Formula; Symmetry; System; Functional; Result
SrIrO3; C2/c; 193Ir Mössbauer spectrum; r2SCAN; "quadrupolar splitting for Ir 4.02 mm/s; electric field gradient V_zz at Ir 25.5 ×10²¹ V/m²; (V_xx − V_yy)/V_zz at the Ir site 0.39"
strontium tin oxide (Sr2SnO4); Cmce, no. 64; Gd-for-Sr substitution (GdSr), optimal growth conditions for forming the defect; r2SCAN with HSE06 band edges; midgap formation energy -0.16 eV